We ran r²SCAN on CsAu(OH)<sub>2</sub> [C2] and found that its volume is 18 Å³/atom. We ran HSE06+D3 on NH<sub>4</sub>Hg<sub>2</sub>I<sub>3</sub> [P-42m] and found that its computed least direct gap is 0.43 eV and its density is 5.30 g/cm³. When RaLaAgCl<sub>6</sub> [P-6] is calculated with r2SCAN+rVV10 (remark: without LO-TO splitting), the top optical phonon is 233 cm-1. We ran GGA-PBE on KLiSn<sub>4</sub>Te<sub>5</sub> [I-4] and found that its hole mass in the heaviest direction is 0.43 mₑ, its density-of-states mass of the holes is 1.93 mₑ, its holes' distance to the next band at their edge is 0.45 eV, its holes' least distance to the next band, among the states near their edge is 0.12 eV and its complexity factor of the electrons is 5.7. When CaIn<sub>2</sub>P<sub>2</sub> [P6<sub>3</sub>/mmc] (gap: HSE06, wavelength: 589, thickness: 500) is calculated with an independent-particle absorption spectrum (r2SCAN, shifted to HSE06's gap), the computed height of the onset of absorption above the band gap is 0.38 eV, the spread of the onset of absorption between polarisations is 0.94 eV, the absorption coefficient at 589 nm is 2.84 per μm, the limiting solar efficiency of a film 500 nm thick is 22.1 %, the refractive index at 589 nm is 3.70 and the birefringence at 589 nm is 0.318. We ran Boltzmann equation in PET-OMAD (on a structure that the potential relaxed and DFT didn't) on BiNbO<sub>4</sub> (bismuth niobate) [P2/c] (temperature: 300) and found that its free path beyond which half of the heat is carried at 300 K by the Boltzmann equation in a learned potential is 3.6 nm. When AsO<sub>2</sub> (arsenic dioxide) [Pnma] is calculated with r²SCAN, the density is 4.24 g/cm³, the energy above competing phases is -6 meV/atom and the cohesive energy is 4.09 eV/atom. We ran r²SCAN on CsLaS<sub>2</sub> [R-3m] and found that its energy of formation is -2.2 eV/atom. When NbPd<sub>2</sub>Pt [I4/mmm] is calculated with r²SCAN, the share of sunlight that a flat surface absorbs is 43 %, the plasmonic quality −ε1/ε2 at 633 nm is 0.00, the reflectance at 633 nm is 55 %, the transmittance of daylight through a film 10 nm thick is 13 %, the contrast of the reflectance between polarisations at 633 nm is 1 points and the ratio of the second-greatest to the greatest of the three principal plasma energies is 1. When ThBeBH [P3m1] is calculated with r²SCAN, the volume is 12 Å³/atom. We ran r2SCAN+rVV10 on CdSb<sub>2</sub>S<sub>4</sub> [R-3m] and found that its lowest optical vibration at Γ is 39 cm⁻¹, its highest vibration at Γ, with the longitudinal shift is 285 cm⁻¹ and its mean frequency of the polar vibrations is 80 cm⁻¹. We ran r2SCAN+rVV10 on NaTi2CO2 [P-3m1] and found that its energy of formation is -2.2 eV/atom. When Sr<sub>3</sub>(BO<sub>3</sub>)P [P6<sub>3</sub>/mmc] is calculated with r²SCAN, the density is 3.83 g/cm³, the energy above competing phases is -44 meV/atom and the cohesive energy is 5.51 eV/atom. We ran HSE on Li<sub>2</sub>CdSnTe<sub>4</sub> [I-4] and found that its computed least direct gap is 1.96 eV. When CdTaS<sub>2</sub> [P6<sub>3</sub>/mmc] is calculated with r2SCAN, from the optical spectrum, the plasma energy of the free electrons is 4.01 eV. We ran r²SCAN on ZnSnTa<sub>2</sub>O<sub>8</sub> [P2] and found that its net moment is 0.0 μB/atom. We ran r2SCAN+rVV10 on Sr<sub>2</sub>MgH<sub>6</sub> [P-3m1] and found that its mean electron mass is 0.43 m_e. When LaIr<sub>3</sub>Si<sub>2</sub> [P6/mmm] is calculated with r²SCAN, the volume is 17 Å³/atom. We ran r2SCAN, for the best-conducting or the mean polarisation on Mg<sub>2</sub>Cu<sub>3</sub>Si [P6<sub>3</sub>/mmc] and found that its energy of the lowest plasmon for the best-conducting or the mean polarisation is 16.06 eV. We ran r²SCAN on LaAu3In4 [P4/mmm] and found that its net moment is 0.0 μB/atom. We ran r2SCAN+rVV10 on NHF6 [No. 156] and found that its energy of formation is -0.7 eV/atom. We ran HSE on schafarzikite-type zinc antimonite and found that its computed band gap is 3.5 eV. We ran GGA-PBEsol on Sc<sub>2</sub>RhH<sub>3</sub> [Immm] and found that its density is 5.24 g/cm³ and its states at Fermi level is 0.33 per eV per atom. We ran HSE on BiCd<sub>4</sub>O(BO<sub>3</sub>)<sub>3</sub> [Cm] and found that its energy of formation is -1.7 eV/atom.